Calculated properties

TPSS predicts that As2CaZr (space group R-3m) has a volume of 23.1 Å³ per atom.
MACE-MPA-0 (machine-learned potential) gives In2Al3P4As (space group R3m) an energy of formation of -0.43 eV per atom.
PBEsol predicts that ordered Cd0.5Zn0.5S (space group P3m1) has a bulk modulus of 67 GPa.
HSE06 gives a two-dimensional structure of Pt3S3SeTe2 (biaxial strain ε_∥ = +1%) a computed band gap of 1.85 eV.
PBE predicts that zinc-blende BP (space group F-43m) has a density of 2.951 g/cm³, a mean distance to the nearest neighbour of 1.969 Å, a lattice constant a of 4.547 Å and a mean distance from the B site to its 4 nearest neighbours of 1.969 Å. When it is measured, the density is 2.97 g/cm³ (cubic) and a = 4.538 Å (zincblende, 298 K).
HSE06@PBE gives barium dihydride (BaH2) (space group Pnma) a computed smallest direct gap of 4.439 eV.
PBEsol predicts that CHfNW (space group R3m) has a density of states within about 0.2 eV of the Fermi level of 0.300 states/eV per atom and a mean Fermi velocity of 6.717 10⁵ m/s.
PBE+D3(BJ) gives MoNbSe8W2 (space group Imm2) (under 1.5 GPa pressure) a longest distance from Nb to its first shell of neighbours of 2.562 Å and a change in volume of -2.613 %.